formula & symmetry & method & work function φ [eV] \\
\hline
tetragonal LaGa$_{2}$Al$_{2}$(103) surface & I4/mmm & r2SCAN & 3.9 \\
orthorhombic YSc$_{4}$O(021) surface & Cmcm & r2SCAN & 3.0 \\
rhombohedral Pr$_{4}$N$_{3}$(0001) surface & R$\bar{3}$m & PBEsol & 3.8 \\
tetragonal Ag$_{5}$B$_{3}$(103) surface & I4/mcm & r2SCAN & 4.6 \\